Simulation summary

Calculations on the Ge atom at the Cu/Ta2N coincidence interface with Cu(111) parallel to Ta-terminated trigonal Ta2N(0001) (Cu-site substitutional solute 1.0 Å off the interface plane, 1 solute per 0.72 nm², 13:9 surface-cell ratio, 13.9° in-plane rotation, Ta2N under -1.2% and -1.2% strain) with r²SCAN (remark: not checked against measurements; an idealized interface, with no sites tried inside the Ta2N) yield a ΔE_seg (bulk Cu substitutional reference, negative = exothermic segregation) of -0.33 eV.

With r²SCAN, we obtain for the V_N–C complex in Ti2AlN (#194) (C coordinated by 6 Ti) (remark: rough, from a coarse k-mesh) a trace of the relaxation volume tensor of 2.3 Å3.